DFT results

Formula, Case, Functional, Result
Ga substituting for one W atom in the first layer of the W(100) surface, -, rev-vdW-DF2, height of Ga above the clean surface's top atoms 0.14 Å; displacement of Ga from the lattice site 0.29 Å; distance from Ga to the nearest W 2.77 Å; Bader charge of Ga -0.12 e; largest displacement of a host atom 0.26 Å
ZrSi2(021) slab with one Ga atom substituted at the Zr site 4.3 Å below its Si-terminated surface, axes c < a < b, rev-vdW-DF2, height of Ga above the clean surface's top atoms -4.04 Å; displacement of Ga from the lattice site 0.71 Å; distance from Ga to the nearest Si 2.45 Å; Bader charge of Ga 0.22 e; largest displacement of a host atom 0.33 Å
Ga in place of one Al atom 2.2 Å below the Al/Rh-terminated RhAl(110) surface, -, rev-vdW-DF2, height of Ga above the clean surface's top atoms -2.19 Å; displacement of Ga from the lattice site 0.01 Å; distance from Ga to the nearest Rh 2.50 Å; distance from Ga to the nearest Al 3.00 Å; Bader charge of Ga 0.57 e; largest displacement of a host atom 0.02 Å
Ga in place of one Co atom in the top plane of the ferromagnetic Co(0001) surface, -, rev-vdW-DF2, height of Ga above the clean surface's top atoms 0.35 Å; displacement of Ga from the lattice site 0.35 Å; distance from Ga to the nearest Co 2.52 Å; Bader charge of Ga 0.14 e; change in the slab's magnetic moment -2.6 μB; largest displacement of a host atom 0.03 Å
Ga in place of one Pd atom 1.9 Å below the Pd(100) surface, -, rev-vdW-DF2, height of Ga above the clean surface's top atoms -1.89 Å; displacement of Ga from the lattice site 0.04 Å; distance from Ga to the nearest Pd 2.69 Å; Bader charge of Ga 0.74 e; largest displacement of a host atom 0.03 Å
Ga in place of one Ir atom 0.7 Å below the stepped Ir(211) surface, -, rev-vdW-DF2, height of Ga above the clean surface's top atoms -0.43 Å; displacement of Ga from the lattice site 0.34 Å; distance from Ga to the nearest Ir 2.65 Å; Bader charge of Ga 0.68 e; largest displacement of a host atom 0.10 Å
one Ga-for-Si substitution 2.7 Å deep in IrSi(011) with Si termination, axes b < a < c, rev-vdW-DF2, height of Ga above the clean surface's top atoms -2.59 Å; displacement of Ga from the lattice site 0.12 Å; distance from Ga to the nearest Ir 2.49 Å; distance from Ga to the nearest Si 2.79 Å; Bader charge of Ga 0.72 e; largest displacement of a host atom 0.21 Å
Ga substituting for one Si atom in the outermost atomic layer of Si-terminated NbSi2(10-12), -, rev-vdW-DF2, height of Ga above the clean surface's top atoms 0.18 Å; displacement of Ga from the lattice site 0.19 Å; distance from Ga to the nearest Si 2.60 Å; distance from Ga to the nearest Nb 2.76 Å; Bader charge of Ga -0.15 e; largest displacement of a host atom 0.06 Å